Computed values

At the rev-vdW-DF2//r2SCAN+rVV10 level, the removal of one surface atom as SiF2(g) on Br-terminated Si(100)-(2×1), one Br per dimer atom, after substituting F for 1.7 Br per nm² (surface area of 1.18 nm² per cell) (remark: not checked against measurements; an upper bound) shows an energy of removal at the most favourable site found, using surface ligands where any are needed of 4.11 eV.